RhSi/ZnS (110) interface by DFT-r2SCAN => specific interface energy γi 1.61 J m⁻²
Ag/GaP (001) interface by DFT-r2SCAN => specific interface energy γi 1.05 J m⁻²
Y/SiGe (110) interface by DFT-r2SCAN => specific interface energy γi -2.41 J m⁻²
Zr5Si3/BeTe (110) interface by DFT-r2SCAN => specific interface energy γi 0.119 J m⁻²
α-FeSi2/Ge (110) interface by DFT-r2SCAN => specific interface energy γi 1.39 J m⁻²
CoSi/InGaAs2 (110) interface by DFT-r2SCAN => specific interface energy γi 1.67 J m⁻²
Bi/Ga2AsSb (110) interface by DFT-r2SCAN => specific interface energy γi 0.443 J m⁻²
Y3Si5/GaP (110) interface by DFT-r2SCAN => specific interface energy γi 0.517 J m⁻²
Ga/BAs (110) interface by DFT-r2SCAN => specific interface energy γi 0.956 J m⁻²
ZrSi2/InGaAs2 (001) interface by DFT-r2SCAN => specific interface energy γi -0.0235 J m⁻²
WSi2/InAs (110) interface by DFT-r2SCAN => specific interface energy γi 1.98 J m⁻²
Cr/ZnS (001) interface by DFT-r2SCAN => specific interface energy γi 1.63 J m⁻²
Ca/SiGe (001) interface by DFT-r2SCAN => specific interface energy γi -0.961 J m⁻²
TiGe2 on AlP(001) by DFT-r2SCAN => specific interface energy γi 1.13 J m⁻²
PtSi on Si(110) by DFT-r2SCAN => specific interface energy γi 0.776 J m⁻²
Ca5Ge3 on Ge(001) by DFT-r2SCAN => specific interface energy γi 0.130 J m⁻²
HfC on Ga2AsSb(110) by DFT-r2SCAN => specific interface energy γi 0.446 J m⁻²
Sb/In2AsP (001) interface by DFT-r2SCAN => specific interface energy γi 0.450 J m⁻²
NiSi/ZnS (110) interface by DFT-r2SCAN => specific interface energy γi 1.60 J m⁻²
Lu/AlSb (110) interface by DFT-r2SCAN => specific interface energy γi -1.40 J m⁻²
TiAl on BAs(110) by DFT-r2SCAN => specific interface energy γi 0.742 J m⁻²
Lu/BeTe (001) interface by DFT-r2SCAN => specific interface energy γi -1.23 J m⁻²
Mo/Ga2AsSb (110) interface by DFT-r2SCAN => specific interface energy γi 1.33 J m⁻²
Tl on CdSe(10-10) by DFT-r2SCAN => specific interface energy γi 0.0941 J m⁻²